First-principles data

crystal  symmetry  case  method  minimum Li–Li separation [Å]
Cs<sub>4</sub>LiNi<sub>5</sub>S<sub>8</sub>  Pm, no. 6  small pair separation  r2SCAN meta-GGA  2.951
Mn<sub>4</sub>LiCo<sub>7</sub>Si<sub>4</sub>  Amm2, no. 38  intermediate pair  r2SCAN meta-GGA  3.948